Calculated properties

Ba3La2Sb4 (space group Pnma) by r2SCAN meta-GGA => mean atomic volume 41.7 Å³ per atom
Fe5Pd (space group #164) by r2SCAN meta-GGA => maximum local magnetic moment 3.06 Bohr magnetons, saturation magnetization 2.27 T, unsigned degree of spin polarisation at E_F 33 %, energy of the lowest non-ferromagnetic order relative to the ferromagnetic state 102 meV per magnetic atom
BaFe2O3 (space group #141) by HSE06 hybrid DFT => enthalpy of formation -1.88 eV per atom
ScGa5As (space group Pmmm) by PET-MAD, harmonic, on a structure that the potential relaxed and DFT didn't => MLIP-predicted lowest ω_opt(Γ) (< 0 if imaginary) -13 cm-1, highest Γ-point phonon frequency without LO-TO splitting (machine-learning potential) 271 cm-1, lowest phonon frequency at cell-doubling wavevectors from a machine-learning potential (negative if imaginary) -13 cm-1, largest imaginary phonon frequency from a machine-learning potential (given as negative, 0 if none) -13 cm-1, phonon ω_max (MLIP) 271 cm-1
SrY2NiO5 (space group Immm) by r2SCAN+U => mean atomic volume 13.3 Å³ per atom
LiCuMgCrO4 (space group #10) by r2SCAN+U => enthalpy of formation -2.13 eV per atom
SrCd2Te2O7 (space group C2) by r2SCAN meta-GGA => K_0 61 GPa
In7Si2 (space group R-3m) by r2SCAN meta-GGA => magnetization M 0.00 μB per atom
Ti6Fe7Zn5 (space group #166) by r2SCAN meta-GGA => K_0 133 GPa
Zr2IrSn (space group P4/mmm) by r2SCAN meta-GGA => enthalpy of formation -0.53 eV per atom
Fe2Nb4O13 (space group C2/m) by HSE06 hybrid DFT => calculated band-gap energy 3.87 eV
InGaIrS5 (space group Cm), no spin by r2SCAN+rVV10 => enthalpy of formation -0.56 eV per atom
Tl2InTaS5 (space group #12) by r2SCAN meta-GGA => magnetization M 0.00 μB per atom
W4NiH5 (space group #166) by a learned potential, on a structure that the potential relaxed and DFT didn't => mean atomic volume of the structure optimised with a machine-learned potential and not with DFT 8.30 Å³ per atom, ΔE_f with both energy and relaxation from an ML potential instead of DFT 0.181 eV per atom, machine-learned force field energy above the hull of competing phases (MLFF-optimised geometry, not optimised by DFT) 197 meV/atom
FePtAl2 (space group #225) by r2SCAN meta-GGA => maximum local magnetic moment 1.76 Bohr magnetons, saturation magnetization 0.00 T, unsigned degree of spin polarisation at E_F 0.00 %, energy of the lowest non-ferromagnetic order relative to the ferromagnetic state -153 meV per magnetic atom
CuTiS2 (space group Pmn21) by r2SCAN+rVV10 => ρ_calc 4.53 g/cc, decomposition energy (negative if stable) 91 meV/atom, E_coh 4.91 eV per atom, total density of states (TDOS) at E_F 0.35 per eV per atom
Ge3MoO9 (space group #1) by r2SCAN meta-GGA => mean atomic volume 12.0 Å³ per atom
Ag2HfGeO5 (space group #62) by PET-MAD, harmonic, on a structure that the potential relaxed and DFT didn't => MLIP-predicted lowest ω_opt(Γ) (< 0 if imaginary) 28 cm-1, highest Γ-point phonon frequency without LO-TO splitting (machine-learning potential) 761 cm-1, lowest phonon frequency at cell-doubling wavevectors from a machine-learning potential (negative if imaginary) 17 cm-1, largest imaginary phonon frequency from a machine-learning potential (given as negative, 0 if none) 0 cm-1, phonon ω_max (MLIP) 761 cm-1, MLIP-predicted mean phonon wavenumber 341 cm-1
BaRu2O5 (space group #65) by r2SCAN meta-GGA => enthalpy of formation -1.61 eV per atom
Co3Ag3Sb4 (space group P4/mmm) by r2SCAN+rVV10 => calculated band-gap energy 0.00 eV
LiBiSe2 (space group R-3m), (10-11) surface by r2SCAN+rVV10 => surface energy 0.54 J/m²
CdGeN2 (space group #122), light: 520, lifetime: 1, gap: G0W0, bands: semilocal by G0W0 from r2SCAN, with r2SCAN's spin-orbit correction => calculated bandgap of the PV cell absorber 2.14 eV
Ir2FeGa (space group #225), (110) facet by r2SCAN meta-GGA => surface energy 1.92 J/m²
SrZrO3 (space group R-3), (10-14) surface by r2SCAN meta-GGA => surface energy 0.97 J/m²
In2GeSe5 (space group #7) by r2SCAN+rVV10 => enthalpy of formation -0.52 eV per atom
NbPO5 (space group #20) by r2SCAN meta-GGA => decomposition energy (negative if stable) 245 meV/atom
CoAlO3 (space group #12) by r2SCAN+U => ρ_calc 4.77 g/cc, decomposition energy (negative if stable) 88 meV/atom
Mg3Mo2H18 (space group #147) by r2SCANh => magnetization M 0.00 μB per atom
Mn3Si2O9 (space group #8) by r2SCAN+U+rVV10 (remark: the magnetic order is undecided) => maximum local magnetic moment 3.29 Bohr magnetons, saturation magnetization 0.22 T, energy of the lowest non-ferromagnetic order relative to the ferromagnetic state -5 meV per magnetic atom
Mg2Fe2SnGe (space group P4mm) by DFT (PBEsol) => ρ_calc 5.78 g/cc, decomposition energy (negative if stable) 101 meV/atom, total density of states (TDOS) at E_F 0.30 per eV per atom
TiNbMn2Ge2 (space group #189), double counting: fixed, bands: r2scan, kelvin: 600 by r2SCAN+DMFT at 600 K with a fixed double counting, paramagnetic => energy gap from paramagnetic DMFT 0.0 eV, largest long-lived local moment along one axis in paramagnetic DMFT 1.29 Bohr magnetons, largest unscreened (instantaneous) local moment along one axis within DMFT 2.37 Bohr magnetons
GaTiN (space group #166) by r2SCAN meta-GGA => mean atomic volume 14.3 Å³ per atom